Computed values

crystal	space group	theory	mean atomic volume of the MLFF-optimized structure [Å³ per atom]	MLFF-predicted E_form after MLFF relaxation [eV per atom]	formation energy with respect to competing phases, with relaxations and energies from the same ML interatomic potential [meV/atom]
Mn₇Fe₂Ge₇	P312	the learned potential PET-OMATPES, at its own relaxed structure and not DFT's	14.43	-0.101	129